Calculated properties

A sheet of PtAsF was studied in PET-OMat-S (machine-learned potential), where its softest optical mode frequency at q = 0 (negative if unstable) equals 157.9 cm^-1.
OsGe (space group P213) was studied in PET-MAD-S 1.6 (machine-learned potential), where its formation enthalpy equals 0.11 eV atom⁻¹.
Within MACE-MPA-0 (machine-learned potential), InAlO3 (space group Pm-3m, #221) is found to have a G_Hill of 76.20 GPa, a VRH-averaged elastic modulus E of 194.7 GPa, a C11 of 238.7 GPa, a C12 of 99.77 GPa, a C44 of 81.04 GPa and a Voigt-Reuss-Hill Poisson ratio ν_VRH of 0.278.
BaPbNb2O6 (space group P4/mmm, #123) was studied in DFT (PBEsol), where its bulk modulus B equals 191 GPa.
Dy3Ni6Ga2 (space group Im-3m) was studied in DFT (PBE), where its unit cell dimension a equals 8.874 angstrom. Measurements on it find a = 8.862 Å (Ce3Ni6Si2 type).
WMo2N3 (space group P-6m2, #187) was studied in DFT (PBE) (remark: doubtful: it includes the strain energy of another functional's geometry), where its energy relative to the P-3m1 ordering equals 2.637 meV/atom.
Within DFT (PBEsol), MgZnSn2O6 (space group Pm, #6) (+1.5% axial strain in the [010] direction) is found to have a unit cell dimension a of 7.001 angstrom, a lattice parameter b of 3.468 angstrom, a c of 9.764 angstrom, a density ρ of 5.935 g/cm^3, a mean NN distance of 2.036 angstrom and a minimum distance from O to its nearest neighbors of 2.009 angstrom.
Within HSE06 hybrid DFT, CdBe3SeTe3 (space group Pmm2, #25) is found to have a calculated band gap Eg of 2.83 eV.
Mn3FeGe4 (space group R3) (at 4 GPa) was studied in LAK, where its N(E) within ~0.2 eV of EF equals 0.429 states/eV per atom, its DOS spin polarization near EF equals -6.36 % and its max. atomic spin moment ms equals 2.793 μ_B.
Within PET-OMat-S (machine-learned potential), Hf4Al2CN (space group P-3m1) (-2.4% biaxial strain in the (0001) plane) is found to have a volume per atom of 15.7 Å3/atom.
Within DFT (PBEsol), MgCoO2 (space group P3m1, #156) (remark: not the ground state) is found to have a density ρ of 4.164 g/cm^3, a mean NN distance of 1.947 angstrom, a unit cell dimension a of 3.238 angstrom, a c of 20.25 angstrom and a Co-site bond length averaged over the 4 nearest neighbours of 1.954 angstrom.
K2Br3 (space group R-3c, #167) (external pressure of 4 GPa) was studied in DFT (PBEsol) (remark: doubtful), where its N(E) within ~0.2 eV of EF equals 0.538 states/eV per atom.